When the gas-phase ion-pair formation e⁻ + GeMe2(NH2) → GeMe(NH2)⁺ + CH3⁻ + e⁻ is calculated with B2GP-PLYP-D3(BJ)//ωB97X-D3(BJ) (remark: not checked against measurements), the thermochemical threshold at 0 K is 9.62 eV. When a surface Co atom (bonded to H and 9 Co; level with the adsorbate-free surface's top heavy atom; one of 3 alike) beside reacted SiH2I2 (split into SiH (on Co), H (on Co) and 2 × I (on Co)) on uncovered (0001) face of cobalt (adsorbed at an areal density of 1.19/nm²) is calculated with r²SCAN on r²SCAN+rVV10 geometries (remark: other products may be lower), the ground-state Bader charge of Co is 0.11 e, the Bader charge on core-ionised Co, counting the hole's positive charge is -0.02 e, the ground-state μ_spin(Co) is 1.85 μ_B, the local spin magnetic moment on Co in the core-hole state is 0.47 μ_B and the spread of the Co 2p3/2 initial-state shifts across like atoms (highest minus lowest) is 0.05 eV. We ran ωB97M-V/SMD//B3LYP-D4 on the intermediate in the aqueous cleavage of the Si-N bond of Si(NH2)3-NHSiF3 (a cluster model of silicon nitride) by F⁻ (3 further explicit waters, etchant at 1 mol/L, associative path; at this point: adduct) and found that its Wiberg bond index of the Si–N bond to the leaving group is 0.52, its intrinsic atomic orbital (IAO) charge on the Si center is 1.76 e, its IAO partial charge of the leaving nitrogen atom is -1.23 e and its Wiberg index of the Si–F bond just formed is 0.43. We ran ωB97M-V//ωB97X-D3(BJ) on the gas-phase dissociative electron attachment e⁻ + AlCl3(SMe2) → AlCl2(SMe2)⁻ (as loosely held pieces) + Cl (remark: not checked against measurements) and found that its thermochemical threshold at 0 K is 3.50 eV. We ran ωB97M-V/SMD//B3LYP-D4 on the second transition state in the aqueous cleavage of the Si-N bond of Si(OSi(OH)3)(OH)2-NHSiH3 (a cluster model of nitride with silica on it) by HF (3 further explicit waters, etchant at 1 mol/L, associative path; at this point: Si-N breaks) and found that its Wiberg bond index of the Si–N bond to the leaving group is 0.19, its intrinsic atomic orbital (IAO) charge on the Si center is 1.95 e and its IAO partial charge of the leaving nitrogen atom is -0.97 e. When an O atom (bonded to 1 In and 2 Ga; 2.70 Å from the defect) at an O vacancy holding one H (charge +1; as H on metal; the missing O was bonded to 2 In and 2 Ga; nearest metals In at 2.0 Å, Ga at 2.3 Å, In at 2.3 Å, Ga at 2.4 Å and In at 2.9 Å) in amorphous In-Ga-Zn-O (In:Ga:Zn = 3:2:1) is calculated with DFT-r2SCAN (remark: not checked against measurements; a learned potential made the glass; without the cell's charged background, about 0.2 eV higher per unit of positive charge; with the core hole its sign may differ), the initial-state ΔBE(O 1s) vs. the O mean in the defect-free film is 0.23 eV and the O 1s binding energy shift in the initial-state approximation, relative to the same atom without the defect is 0.36 eV. When the gas-phase dissociative electron attachment e⁻ + Cu(NEtMe) → Cu⁻ + NEtMe is calculated with r²SCAN-D4//ωB97X-D3(BJ) (remark: not checked against measurements), the thermochemical threshold at 0 K is 0.70 eV. When chlorine substituting for oxygen in amorphous indium gallium zinc oxide (In:Ga:Zn = 5:1:6) (parent site O, CN = 3: Ga 1.82 Å, In 2.13 Å, In 2.19 Å, Fermi level: CBM, references: ½Cl2, ½O2) is calculated with DFT-r2SCAN (remark: a learned potential made the glass; not checked against measurements; one site in one model; in a larger cell the conduction band may take its electrons), the defect formation energy, q = -1 is 4.50 eV.